Computed values

formula  symmetry  case  functional  remark  result
reaction Ru(dmbd)(CO)3* → Ru(CO)3* + dmbd* on Al-terminated RuAl(100) precovered with 16.1 H per nm²  -  1.61 nm² cell, dmbd: 2,3-dimethylbutadiene  harmonic transition-state theory on optB88-vdW//rev-vdW-DF2  the same calculation in rev-vdW-DF2 missed its lab check on clean surfaces' barriers; DFT didn't follow the whole path; may be too fast, as any rise to the separated fragments isn't counted  base-10 logarithm of the forward reaction rate constant in s⁻¹ at 200 °C 10.0; base-10 logarithm of the forward reaction rate constant in s⁻¹ at 300 °C 10.4; base-10 logarithm of the forward reaction rate constant in s⁻¹ at 400 °C 10.8; log10 of the probability of reaction per impinging gas molecule at 300 °C, provided the layer does not block it 0.0
RuSi  Pm-3m, cubic  random distribution of Cl on the Si sublattice, 6.1 defects per 100 lattice sites, i.e. 12% of the Si sublattice  DFT-PBEsol  -  typical spacing from one chlorine atom to the closest other chlorine atom 3.18 Å; typical shortest Cl–Si distance for each Cl atom 2.85 Å; typical shortest Cl–Ru distance for each Cl atom 2.34 Å; typical spacing from one silicon atom to the closest other silicon atom 2.88 Å; typical shortest Si–Ru distance for each Si atom 2.45 Å; typical spacing from one ruthenium atom to the closest other ruthenium atom 2.87 Å
c-C(CH2CH3)CH2CH2CH2CH/Rh(100)  -  -  detailed balance with unit sticking on rev-vdW-DF2  this method missed its lab check on binding energies  desorption rate constant at 200 °C, log10(k/s⁻¹) 0.2; desorption rate constant at 300 °C, log10(k/s⁻¹) 3.3; desorption rate constant at 400 °C, log10(k/s⁻¹) 5.5
wurtzite AlN  -  aluminum-site lithium (Li_Al), charge 0, spin 1, about Cs symmetry, nucleus: Al with 4 N at 1.87 to 1.91 Å, 1.89 Å from the atom with the most spin, mean of 2 alike  PBEsol on HSE06 geometries  the isotropic part lacks core polarization  isotropic ²⁷Al HFCC -9.59 MHz; axial part b of the aluminum-27 hyperfine interaction (A∥ = A_iso + 2b) 0.41 MHz
N_O near the interface of the SiO2-capped polar faces of GaN  -  6.0 Å deep in a-SiO2 on N-face GaN (000-1), interface 2, 2 Si neighbours  HISS  one site in one model; a metastable level in HSE06; includes a wider rearrangement of the stack; not converged with the cell's size; the same calculation in HSE06 missed its lab check  Fermi level position above the GaN VBM where the stable charge state changes between +2 and +1 2.27 eV
dehydrated amorphous SiO2 surface exposing strained silicon atoms and bearing 1.4 free OH groups per square nanometer  -  C atom (bonded to H and 2 C; C-C 1.37 to 1.44 Å) of intact adsorbed MgCp2, adsorbed at an areal density of 0.69/nm²  HSE06 ΔSCF on r2SCAN+rVV10 geometries  not checked against measurements; one small patch, and a learned potential made the glass; the surface is metastable, as it has a lower form; partly dissociated, with a bond stretched by over 18%; at best metastable, as a reacted form is lower  carbon 1s core-electron binding energy shift (ΔCEBE) relative to the C site bonded to H, 2 C and Mg in a free magnesocene molecule 1.42 eV
NHMe2/Ni(100) (bare surface)  -  molecular adsorption, coverage 1.04 nm⁻²  r2SCAN+rVV10  -  Q_Bader(adsorbate), net 0.08 e; work function change upon adsorption -1.11 eV; adsorbate spin magnetic moment from Hirshfeld partitioning (absolute value) 0.05 μB
O vacancy at the 180° domain wall on (010) in polar orthorhombic (Pca2₁) HfO2  -  with the tetragonal pattern kept and the polar layers in register, at -2% biaxial strain across the polar axis, charge 0, defect at (0.25, 0.75, 0.25) of the non-polar parent's cell, 3-fold O site, one defect per 52 Å² of wall, wall moving with oxygen staying in its cation tetrahedron  PBEsol on r2SCAN+rVV10 geometries  not checked against measurements  energy barrier for the DW to step through the point defect, easy direction of motion 0.066 eV; E_b (wall step through the defect, harder direction) 0.066 eV; highest overall energy barrier for domain-wall motion past the defect in the easier direction 0.195 eV; ΔE_barrier for the DW to pass the defect, overall, harder direction 0.195 eV; domain-wall motion barrier without the defect, for the same wall area 0.131 eV
single-atom Ni adsorbate on the Se face of unsupported Janus 2H MoSSe monolayer  -  -  DFT-HSE06  not checked against measurements  binding energy of the free neutral atom to the sheet (positive if bound) 1.43 eV
hexagonal BN  -  hydrogen–carbon complex (H_i–C_N), at the measured lattice, charge -1, spin 1/2, about C3v symmetry, nucleus: N with 3 B at 1.43 to 1.45 Å, 3.02 Å from the atom with the most spin, mean of 6 alike  DFT-HSE06  this charge is never the stable one  ¹⁴N Fermi contact hyperfine constant -1.15 MHz; axial part b of the ¹⁴N hyperfine interaction (A∥ = a_iso + 2b) 0.10 MHz; ¹⁴N nuclear quadrupole coupling constant -0.31 MHz; asymmetry parameter η 0.44; Voronoi atomic spin population ρ 0.000 electrons; spin-up minus spin-down p occupation in the atom's PAW sphere -0.003 electrons
clean CoO(100) surface  -  reaction Co* + Hacnac(g) → Co(acnac)* + H* (on O) (acnac = 4-iminopent-2-en-2-olate) at a top Co atom (originally bonded to 5 O), simulation cell with a 1.42 nm² cross-section parallel to the surface  HSE06-D3(BJ)//r2SCAN+rVV10  not checked against measurements; another spin state is close in energy  reaction energy for uptake of the ligand -1.17 eV
amorphous oxide with a metal composition of In:Ga:Zn = 2:1:2  -  Zn atom (bonded to 5 O; 3.88 Å from the defect) at an O vacancy with one H 2.9 Å away (charge -1; as H on metal; the missing O was bonded to 2 Ga and 1 Zn; the metals nearest to the vacant site are In at 2.1 Å, In at 2.1 Å, Zn at 2.2 Å, Zn at 3.3 Å and Ga at 3.4 Å)  HSE06 on r2SCAN geometries  such values missed their lab check; a learned potential made the glass; it may ionize in a larger cell; metals trap two of the electrons, and in HSE06 such forms are almost never as stable as charge +1; includes a lasting rearrangement of the glass  ⁶⁷Zn quadrupole coupling constant (C_Q) -19.2 MHz
corundum (Al2O3)  -  magnesium–gallium complex (Mg_Al–Ga_Al), charge +2, spin 3/2, about C1 symmetry, nucleus: O with 3 Al at 1.90 to 1.99 Å, 2.69 Å from the atom with the most spin, the higher in isotropic coupling's size of 2 such  r2SCAN on HSE06 geometries  -  electric quadrupole interaction constant eQV_zz/h of O-17 -10.9 MHz; Voronoi atomic spin population ρ 0.724 electrons
InGaZnO4  P2/m  Mg on Zn's site next to W on In's site, Ga and Zn ordered in rows, charge +2, spin 1/2, on the In site with 6 O at a mean 2.19 Å, about C1 symmetry, nucleus: Ga with 5 O at 1.85 to 2.11 Å, 3.63 Å from the atom with the most spin  DD-PBE0 on HSE06 geometries  sensitive to the k-mesh; the isotropic part lacks core polarization  ⁶⁹Ga isotropic hyperfine coupling 27.7 MHz; ⁶⁹Ga anisotropic hyperfine parameter b (A∥ = a + 2b) 1.43 MHz
GaN  P63mc, hexagonal  cleavage fracture on a (10-10) plane decorated with Sc_Ga substitutional defects, WZ phase, Sc coverage of the plane 1.51 nm⁻² = 1 per 4 primitive surface cells, cell charge q = 0, interlayer distance at the cut 1.84 Å, both surfaces Ga–N terminated  DFT-r2SCAN  -  unrelaxed separation energy at an opening displacement of 0.25 Å 0.476 J/m2; unrelaxed separation energy at an opening displacement of 0.45 Å 1.156 J/m2; unrelaxed separation energy at an opening displacement of 0.65 Å 1.857 J/m2; unrelaxed separation energy at an opening displacement of 0.9 Å 2.625 J/m2; unrelaxed separation energy at an opening displacement of 1.4 Å 3.656 J/m2; unrelaxed separation energy at an opening displacement of 2.2 Å 4.342 J/m2
interstitial O near the interface of ZrO2/SiO2 on Si(001)  -  2.3 Å into the amorphous SiO2 from interface 3, the second interface of SiO2 with ZrO2, bonded to 1 O + 1 Si at charge 0, Fermi level at the VBM of Si, against O2 molecules  DFT-r2SCAN  one site in one model; not checked against measurements  E^f (q = 0) 0.54 eV
symmetric Σ7 (321)[-111] tilt grain boundary in NiAl (CsCl structure) decorated with Cu on Ni sites  -  1.09 at/nm² of solute  DFT-r2SCAN  not checked against measurements  segregation energy at the most favorable site relative to the corresponding bulk NiAl site, negative if segregating -0.29 eV
hexagonal wurtzite Al0.67Sc0.33N with a cation-site Hf fraction of 8.33% and an anion-site C fraction of 8.33%  -  stress-free, Al28Sc16Hf4C4N44 SQS supercell, one configuration  r2SCAN+rVV10  -  effective coordination number of nitrogen 3.8; mean bond length at N sites 1.970 Å; effective coordination number of carbon 4.1; mean bond length at C sites 2.052 Å
ligand-exchange pathway from SnCl4 + SiF4 to SnCl3F + SiClF3 in the gas phase  -  -  ωB97X-D3(BJ)  -  molar activation entropy from infinitely separated reactants along the singlet reaction path at 1 bar and 298 K -153.9 J/(mol K); ΔE_ZPE (singlet TS minus separated reactants) 1.6 kJ/mol
Mg at the grain boundary of a Σ7 (321)[-111] symmetric tilt bicrystal of fcc Ir  -  on Ir sites, solute coverage 3.62 atoms/nm²  PBEsol + Landauer transport  the same calculation in r2SCAN missed its lab check on pure metals' clean boundaries; the solute changed the boundary's structure; may not be converged  solute-induced increase in specific grain boundary resistance 0.14 fΩ m²; resistance-area product 0.863 fΩ m²; mean electron reflection probability 63.5 %; area-normalized Landauer conductance 0.7358 ×10¹⁵ S/m²
gaseous IrOBr3  -  name: tribromooxoiridium  binary-encounter-Bethe (BEB) theory on G0W0 levels//ωB97X-D3(BJ)  not checked against measurements  total electron ionization (EI) cross-section maximum 19.4 Å²; electron energy at the peak of the ionisation cross section 68 eV
In2O3 in the amorphous phase  -  O atom (bonded to 4 In; 2.89 Å from the defect) at interstitial H (charge -1; as H on metal; nearest metals In at 1.9 Å, In at 2.8 Å, In at 2.8 Å, In at 3.1 Å and In at 3.5 Å)  DFT-r2SCAN  not checked against measurements; a learned potential made the glass; usually not the lowest form at this charge; without the cell's charged background, about 0.2 eV higher per unit of positive charge; with the core hole its sign may differ  O 1s XPS binding energy shift (initial-state approximation) referenced to the mean of all O sites in the defect-free film 0.13 eV; O 1s BE shift (initial state only, same atom, defective minus pristine) -0.12 eV
the aqueous cleavage of the Zr-N bond of Zr(OH)3-NH2 (a cluster model of the oxidised surface of a nitride of Zr) by F⁻  -  3 further explicit waters, etchant at 1 mol/L, a path on which the metal first binds the new group  ωB97M-V/C-PCM//B3LYP-D4  this method missed its lab check; the metal has fewer neighbors than in many solids, so may react far more easily than its film; the metal may hold too few waters; ωB97M-V's barriers on metals are below measured ones  largest free energy barrier at 25 °C measured from the reactants or any preceding minimum 46.8 kJ/mol; log10 k (Eyring, per bond, k in s⁻¹, 25 °C, 1 M etchant) 4.6
Au_5/F-TiN(111) (full F layer on the next N sites)  -  no reaction with the surface  r2SCAN+rVV10  this method missed its lab check; a larger cell may hold a lower, longer shape; the heaped form may be barely stable, or a saddle; an idealized termination  E(heaped or upright) − E(flat-lying) 0.41 eV
bare β-Si3N4(0001)  -  surface Si atom (bonded to H and 3 N; 0.3 Å below the adsorbate-free surface's top heavy atom) beside reacted SiH3(NiPr2) (split into C6H14NSi (on N and Si), H (on Si) and 2 × H (on N)), coverage 0.67 per nm²  r2SCAN+rVV10  the surface is metastable, as it has a lower form; other products may be lower  length of the Si–H bond 1.45 Å; Si-N bond length (min) 1.70 Å; longest Si–N bond length 1.78 Å
freestanding (011)-oriented Hf0.5Zr0.5O2 thin film 8 cation layers thick, cut from the ferroelectric orthorhombic Pca2_1 phase  -  P ∥ c, alternating Hf/Zr planes, 4 H2O(ads)/37 Å² on each face  PBEsol on r2SCAN+rVV10 geometries  the same calculation in r2SCAN+rVV10 missed its lab check; includes the effect of the field from its faces' net charge; the bare film is only metastable  integral adsorption energy per H2O, starting from the uncovered film (negative for exothermic uptake) -1.216 eV
Ta4N5  I4/m, tetragonal  vanadium interstitial defect  DFT-r2SCAN  -  partial charge on vanadium from Bader analysis 1.45 e; local magnetic moment on V 1.73 μB; V_rel 4.1 Å³; d_min(V-N) 2.16 Å
gaseous chlorodimethylindium (InMe2Cl)  -  Cl atom (bonded to In), gas phase, single molecule  all-electron r2SCAN ΔSCF on r2SCAN+rVV10 geometries  its lab check passed, but lacked some of these elements  Cl 2p3/2 binding energy minus that of Cl bonded to H in gaseous HCl -3.12 eV
interstitial H near the Ge(001)/HfO2 interface  -  0.2 Å into the Ge from interface 1, the upper (001) face of Ge against HfO2, bonded to 1 O at charge +1, bonded to 1 O at charge -1  DFT-r2SCAN  one site in one model; one charge is only metastable; its rebonding leaves an atom further out short of a bond; the H stays a proton, with its electrons on the stack's own atoms; the same calculation in HSE06 missed its lab check  defect level (0/-1) above E_V of germanium -0.98 eV
rutile GeO2  -  germanium-site ruthenium (Ru_Ge), charge +1, spin 3/2, about D2h symmetry, nucleus: O with 2 Ge at 1.90 to 1.95 Å and 1 Ru at 1.91 Å, 1.91 Å from the atom with the most spin, mean of 4 alike  DFT-HSE06  -  spin-up minus spin-down p occupation in the atom's PAW sphere 0.103 electrons
HfF4(100) surface  -  ligand transfer F* + SnCl4 → Cl* + SnFCl3, which hands Cl to a top Hf atom (originally bonded to 6 F), simulation cell with a 1.52 nm² cross-section parallel to the surface  ωB97M-V//r2SCAN+rVV10  not checked against measurements  E_ads before reaction (negative = bound) -0.80 eV; reaction energy from the separated reactants to the separated products 0.58 eV; reaction energy from the separated reactants to the adsorbed products, before desorption -0.44 eV; product desorption energy 1.02 eV
2H-MoTe2:As (P63/mmc, 6.25% Te-site substitution, [As] = 1.6×10²¹ cm⁻³)  -  non-SOC calculation, bulk layered phase, ordered array of charge-neutral dopants, undoped lattice constants from r2SCAN+rVV10  r2SCAN on r2SCAN+rVV10 geometries  not checked against measurements; its carriers are neither clearly free nor bound; the valence band edge is ill-defined  theoretical in-gap impurity band centroid above the valence band edge 0.05 eV; theoretical lower edge of the in-gap impurity band relative to the VBM -0.25 eV; theoretical upper edge of the in-gap impurity band relative to the VBM 0.43 eV; electron occupancy of the impurity band in the bandgap 50 %; As contribution to the impurity band in the band gap 9 %; weight on the first coordination shell of As of the impurity band (IB) within the bandgap 48 %